{"compound": "YSi3", "space_group": "I4/mmm, tetragonal", "system": "Mo_{Y} (site 2 of 2), dopant: Mo, 6.25%", "method": "vdW-DF-cx", "density of states within about 0.4 eV of the Fermi level [states/eV per atom]": 0.366}
{"compound": "CuPtF6", "space_group": "R-3", "method": "r2SCAN meta-GGA", "density of states within about 0.4 eV of the Fermi level [states/eV per atom]": 0.345, "spin polarisation near the Fermi level [%]": -99.89, "largest spin moment on one atom [μB]": 0.793}